Calculated properties

Q: What does LAK on r2SCAN geometries give for an O atom (bonded to 2 In and 1 Ga; 3.02 Å from the defect) at interstitial H (charge +1; as a hydroxyl; nearest metals Ga at 2.6 Å, Zn at 2.7 Å, In at 2.7 Å, In at 3.0 Å and In at 3.0 Å) in amorphous InGaZnO<sub>4</sub> quenched at 270 K/ps (remark: such values missed their lab check; a learned potential made the glass; includes a lasting rearrangement of the glass)?
A: The ¹⁷O QCC (C_Q) is 5.53 MHz.